Calculated properties

r²SCAN run on LaMoN3 (11-20) (R-3) finished: surface formation energy = 0.78 J/m^2
r²SCAN run on CoNi5Si3 (Amm2) finished: bulk modulus K = 219 GPa
PBEsol+DMFT at 600 K with a fixed double counting run on VRu4Si3 (Im-3m), double counting: fixed, bands: pbesol, kelvin: 600 finished: spectral weight on magnetic ions normalised to the total at the poorer edge of the DMFT energy gap, assigned 0 if there is no gap or a broad band sets it = 0.00 %
HSE06 run on P4O9 (P21/m) finished: calculated direct gap Eg^dir = 6.62 eV
r2SCAN+rVV10 run on Zn2O(CN2) (Pmn21) finished: V/N = 11.8 Å^3/atom
r2SCAN+rVV10 run on NiGaSbS4 (Pmc21) finished: ΔHf = -0.37 eV per atom
r²SCAN run on La2MnAlSi2 (P-3m1) finished: maximum local magnetic moment = 3.76 μB, saturation magnetic polarisation Js = 0.00 T, modulus of the electron spin polarization P(EF) = 0.00 %, lowest energy among non-FM spin configurations, referenced to FM = -65 meV per magnetic atom
r2SCAN+rVV10 run on Al2NbVTe6 (P3m1) finished: ΔHf = -0.49 eV per atom